At the hybrid DFT (HSE06) level, Be2HgZnSe4 in Cm (shear strain of +1.8% between the [100] and [010] directions) shows a calculated Eg of 2.06 eV.
According to v2-sregTM, PtSe2 in R-3m (under 2 GPa) (remark: doubtful: the gap is so narrow that the bands may be crossed or inverted) has a calculated Eg of 0.03 eV. Experiment gives PtSe2 (1T, P-3m1) a band gap of 0.62 eV (film, bilayer, scanning tunneling spectroscopy).
According to optB88-vdW, α-SnS in Pnma has a calculated Eg of 1.03 eV. As measured, it has a band gap of 1.1 eV.
At the hybrid DFT (HSE06) level, SrCaCdAsSb in Cmc21 (-2% uniaxial strain along [100]) shows a calculated Eg of 1.11 eV.
At the r2SCAN+D3(BJ)+SOC level, WHf2S5Te in P3m1 shows a calculated Eg of 0.00 eV.
At the TM level, RhSn2 in I4/mcm (biaxially strained by +1% in the (001) plane) shows a calculated Eg of 0.00 eV. As measured, unstrained RhSn2 (C16, I4/mcm) has a band gap of 0 eV (a metal, no gap).
At the HSEsol level, MoNb in Fd-3m shows a calculated Eg of 0.00 eV.
According to DFT (r2SCAN), SrCaPt2Cd in Imm2 has a calculated Eg of 0.00 eV.
According to DFT (LDA), β-V2O5 (uniaxial [100] strain of +2.4%, laterally clamped) has a calculated Eg of 1.26 eV. In experiments on unstrained V2O5 (Pmmn), the band gap is 2.3 eV.
According to r2SCAN0, Na3Ag3Sb2 in R-3m (-1% uniaxial strain along [0001]) has a calculated Eg of 1.60 eV.
At the DFT (r2SCAN) level, ScSi2 in P6/mmm (with the lattice vectors of YSi2) shows a calculated Eg of 0.00 eV.
At the DFT (PBEsol) level, La5YAl2C2 in I4/mmm shows a calculated Eg of 0.00 eV.
According to PBEsol+DMFT, RhPtAs in F-43m has a calculated Eg of 0.00 eV.
According to hybrid DFT (HSE06), TaB3 in C2/m has a calculated Eg of 0.00 eV.
At the PBEsol+D3 level, MgZn5Se6 in Pmm2 shows a calculated Eg of 1.35 eV.
At the CAM-B3LYP+SOC level, Cd2GeSe4 in I-42m ((001) plane strained biaxially by +2.4%, remaining dimensions unchanged) shows a calculated Eg of 4.45 eV.
According to hybrid DFT (HSE06), MoVP in P-62m has a calculated Eg of 0.00 eV.
According to hybrid DFT (HSE06), Mg2ZnCdO4 in I-4 has a calculated Eg of 3.13 eV.
At the DFT (LDA) level, La3Sn in Pm-3m shows a calculated Eg of 0.00 eV.
At the WC level, Sr3Zn in P4/mmm shows a calculated Eg of 0.00 eV.
According to hybrid DFT (HSE06), Ta2MoIr in P4/mmm has a calculated Eg of 0.00 eV.
According to rev-vdW-DF2, ScNiAl in P-62m has a calculated Eg of 0.00 eV.
At the DFT (r2SCAN) level, ZnSnF6 in R-3 shows a calculated Eg of 2.86 eV.
According to hybrid DFT (HSE06), CsO4I in F-43m has a calculated Eg of 4.77 eV.
At the DFT (PBEsol) level, Na3AuS2 in R-3c shows a calculated Eg of 2.36 eV.
At the MS-PBEl level, ZrTaSi2 in P21/m shows a calculated Eg of 0.00 eV.
At the OFR2 level, Ru5Ge in P2/m shows a calculated Eg of 0.00 eV.
At the hybrid DFT (HSE06) level, Y2Ga2Al3As7 in R3m (with the lattice vectors of In2Ga2Al3As7) shows a calculated Eg of 1.74 eV.
According to hybrid DFT (HSE06), Hf2IrPd in I4/mmm has a calculated Eg of 0.00 eV.
According to DFT (PBEsol), Mg2Be4SeS5 in P1 has a calculated Eg of 2.76 eV.
At the hybrid DFT (HSE06) level, B2NP in Pmn21 shows a calculated Eg of 1.35 eV.
According to hybrid DFT (HSE06), ScMgAl in Imma has a calculated Eg of 0.00 eV.